At the DFT-r2SCAN level, neutral argon at an interstitial site (Ar(i)) in monoclinic Hf1 In1 Pt4 in No. 11 (24-atom supercell) shows a greatest distance moved by any host atom of 1.966 Å. At the DFT-HSE06 level, triclinic As1 Cs3 Fe3 Li3 S5 in No. 1 (well-separated dopants) shows a theoretical energy gap between occupied and unoccupied states of 1.070 eV, a net spin magnetization integrated over the cell of 26 Bohr magnetons and a largest local spin magnetic moment μ_spin of 3.646 Bohr magnetons. At the DFT-HSE06 level, ScAl3N4 in P-43m shows a Hill shear modulus of 88.92 GPa, an isotropic Young's modulus in the Voigt–Reuss–Hill (VRH) scheme of 231.1 GPa, a mixing enthalpy with respect to F-43m AlN and F-43m ScN of 88.43 meV per atom, a ν (Hill average) of 0.299, a longitudinal wave velocity of the polycrystalline aggregate of 9.657 km/s and a shear sound speed (polycrystalline) of 5.170 km/s. At the DFT-r2SCAN level, mercury on the cadmium site (Hg(Cd)) (site 3 of 3) in monoclinic Cd3 S3 Te2 Zn2 in No. 8 (1 out of 9) shows a theoretical energy gap between occupied and unoccupied states of 0.195 eV.